| Formula | Symmetry | Case | Theory | Remark | Result |
|---|---|---|---|---|---|
| interstitial H in amorphous InGaZnO4 | - | 168-atom sample no. 1 | r2SCAN meta-GGA | a learned potential made the glass; not checked against measurements | ⟨E⟩ over all O sites minus E of the most stable configuration found, charge state +1 0.80 eV; SD of the energy over all O sites, q = +1 0.36 eV |
| PO on Al-terminated Al₃Ta(110) | - | - | RPBE//rev-vdW-DF2 | the same calculation in rev-vdW-DF2 missed its lab check | formation energy E_f with respect to gaseous H₂O, PH₃ and H₂ -0.39 eV |
| θ-CuAl2 | I4/mcm | - | LAK | not checked against measurements | resistivity–mean free path product for transport along a, constant-λ approximation 8.56 ×10⁻¹⁶ Ω m²; product of bulk resistivity and electron mean free path for current along c, with constant mean free path 6.99 ×10⁻¹⁶ Ω m²; direction-averaged ρ₀λ product (constant mean free path approximation) 7.97 ×10⁻¹⁶ Ω m² |
| gas-phase ion-pair formation e⁻ + Ru(C6H6)(chd) → Ru(C6H6)⁻ + chd⁺ + e⁻ | - | chd: 1,3-cyclohexadiene | ωB97M-V//ωB97X-D3(BJ) | not checked against measurements | E_th (thermochemical, 0 K) 11.05 eV |